Simulation summary

Q: What does r2SCAN+U+rVV10 give for RbSn2VF8 (P-1)?
A: The formation energy is -2.8 eV atom⁻¹.

Task: estimate the r²SCAN result for Gd2PuO6 (P-3m1).
Answer: formation energy -3.3 eV atom⁻¹

Task: estimate the r2SCAN+rVV10 result for Fr5IBr4 (Immm).
Answer: formation energy -1.9 eV atom⁻¹

Task: estimate the r2SCAN+U result for Pb2CrUO6 (C2/m).
Answer: formation energy -2.3 eV atom⁻¹